Simulation summary

A C atom (in a molecule with no bond to the surface; bonded to 3 H and C; one of 4 alike) of intact adsorbed Si(OEt)4 on hydroxylated α-Al2O3(0001) (15.3 bridging OH/nm²) (surface coverage 0.73 nm⁻²) was studied in r2SCAN on r2SCAN+rVV10 geometries, where its Bader charge of C (ground state) equals 0.01 e, its Bader charge of C (with the core hole, counting its charge) equals -1.11 e, its adsorbate's gain of Bader electrons with the core hole (which overstates the charge transfer) equals 0.05 and its range of the initial-state C 1s shifts over the like atoms (highest less lowest) equals 0.56 eV. the surface reaction Hf(NH2)Br3_ads → Hf(NH2)Br2_ads + Br_ads on HfN(100), Hf/N termination was studied in rev-vdW-DF2 (remark: this method puts whole depositions too far uphill), where its reaction energy (each species adsorbed separately) equals 0.75 eV. The band of the symmetric Ru-O stretch of O bonded to three Ru (4 modes per cell) on Ru(0001), with a quarter layer of O in hcp hollows (2×2) (1.0 nm² cell) was studied in PBEsol (remark: not checked against measurements), where its infrared intensity (per cell, field normal to the surface) equals 12 km/mol. An Au dopant on an Al site (Au_Al) in w-AlN (charge 0, spin 1, about C1 symmetry, nucleus: N with 3 Al at 1.83 to 1.88 Å and 1 Au at 2.12 Å, 2.12 Å from the atom with the most spin) was studied in r2SCAN on HSE06 geometries (remark: in a test radical the isotropic part was over 25% off the all-electron value), where its isotropic ¹⁴N hyperfine coupling a equals 6.75 MHz and its axial ¹⁴N hyperfine coupling b (A∥ = a + 2b) equals 4.37 MHz.